Calculations on a 2D slab of zinc tetracyanoborate (ZnB2C8N8) (P-3m1, No. 164) (2 monolayers) with HSE06+D3 yield an average distance from each atom to its closest neighbor of 1.244 Å, a height difference Δz between the highest and lowest atoms of 16.03 Å and an average layer-to-layer distance of 6.173 Å.
Calculations on a Mo_Ta center in ZrTaIr2Si2 (P21/m, No. 11) (1 in every 4 substituted) with r²SCAN+SOC yield a D(E) averaged from about 0.4 eV below to about 0.4 eV above EF of 0.444 states/eV per atom.
With r2SCAN, we obtain for Sr3STeSe (P2/m) a mean atomic volume of 32.1 Å3/atom.
Calculations on a neutral Cr vacancy in Rb2CrH5 (P4/mmm) (32-atom cell) with PBEsol (remark: not the ground state) yield a total spin magnetic moment of the cell of 10 Bohr magnetons and a largest local magnetic moment (spin contribution) of 2.605 Bohr magnetons.